First-principles data

compound & space group & system & method & remark & result & expt. \\
\hline
tetragonal potassium azide & - & - & DFT-LDA & - & E_form -0.65 eV per atom & formation enthalpy -1.4 kJ/mol, or -0.00363 eV/atom (298 K) \\
In5N3As2(11-20) & No. 166 & 3.5 Å film & HSE & - & calculated band gap 1.07 eV & - \\
CaLaInSn & No. 216 & neutral antisite tin on the calcium sublattice (Sn_Ca), 32-atom cell, from the pure elements & r²SCAN+SOC & doubtful & energy of formation 1.11 eV & - \\
LaAl2Si2 & I4/mmm & neutral Si-on-Al antisite, 45-atom cell & GGA-PBEsol & - & D(E) averaged from about 0.4 eV below to about 0.4 eV above EF 0.542 states/eV per atom & - \\
Pb2SnSSe2(11-20) & No. 164 & 4.2 Å film & DFT-LDA & - & VBM depth below vacuum 4.81 eV & - \\
Sr2Ni3(10-10) & No. 164 & 7.0 Å film & r²SCAN & - & mean NN distance 2.516 Å; film thickness (nucleus to nucleus) 5.569 Å; shortest interatomic distance 2.338 Å & - \\
In4AlGaAs2Sb4 & No. 21 & - & r²SCAN & doubtful: the cell and its end members may not have kept one structure & energy of mixing ΔE_mix (reference states: In2AlAsSb2 and In2GaAsSb2, both in space group F222) -0.209 meV per atom & - \\
TaNiCu & No. 187 & - & EAM (force field) & without LO-TO splitting & maximum zone-center phonon frequency (no LO-TO splitting) 266 cm-1 & - \\
Ag2Au2AsF(010) & No. 43 & 3.6 Å film & GGA-PBEsol & - & VBM depth below vacuum 5.04 eV & - \\
Nb3Rh7 & P-1 & neutral Nb-on-Rh antisite (site 1 of 4), 30-atom cell, Nb-rich & GGA-PBEsol & - & energy of formation 0.36 eV & - \\
Ba2GaAl4Si3 & No. 115 & - & GGA-PBEsol & doubtful & D(E) averaged from about 0.4 eV below to about 0.4 eV above EF 0.347 states/eV per atom & - \\
InAl3N2As2(11-20) & No. 156 & 9.1 Å film & GGA-PBEsol & - & specific surface energy 0.35 J/m2 & - \\
BaPtPdAl2 & No. 67 & - & r²SCAN & - & calculated band gap 0.00 eV & - \\
ordered Hf0.875Ti0.125C & No. 166 & tungsten substitutional on hafnium (W_Hf) (site 2 of 4), 1 in 21 & PET-OMat-S (machine-learned potential) & - & substitution energy E_sub 1.65 eV & - \\
FeCo2NiSe6 & R3 & Pt substituting for Co (site 2 of 2), 1 in 6 & r²SCAN-L & - & D(E) averaged from about 0.4 eV below to about 0.4 eV above EF 0.639 states/eV per atom & - \\
La3PuBr12 & No. 174 & - & r²SCAN & doubtful: it includes the strain energy of another functional's geometry & E_form -2.34 eV per atom & - \\
Co3AuSn2(10-10) & No. 164 & 7.5 Å film & DFT-LDA & - & calculated band gap 0.00 eV & - \\
Rb2AgNbSe4 & Fddd & (100) surface, 7.5 Å film & r²SCAN & doubtful: it includes the strain energy of another functional's geometry & specific surface energy 0.92 J/m2 & - \\
Au6AgIn2Sb & No. 8 & neutral gold-site vacancy (V_Au) (next to 1 Ag, 5 Au, 3 In and 1 Sb), 30-atom cell, from the pure elements & PET-OMat-S (machine-learned potential) & - & energy of formation 0.45 eV & - \\
ε-indium monoselenide & - & nanosheet, 1 layer & r²SCAN+D3(BJ) & - & VBM depth below vacuum 6.24 eV & - \\
Pu3Ga(111) & No. 221 & 10.3 Å film & EV93 & not the ground state & work function 2.67 eV & - \\
HgGa2Se2(010) & No. 12 & 5.6 Å film & TM & doubtful: it includes the strain energy of another functional's geometry & specific surface energy 0.58 J/m2 & - \\
SnPtS2Te2 & Imm2 & (010) surface, 7.8 Å film & r²SCAN & - & VBM depth below vacuum 5.30 eV & - \\
Mg4Pt2Ag & No. 166 & - & GGA-PBEsol & - & D(E) averaged from about 0.2 eV below to about 0.2 eV above EF 0.351 states/eV per atom & - \\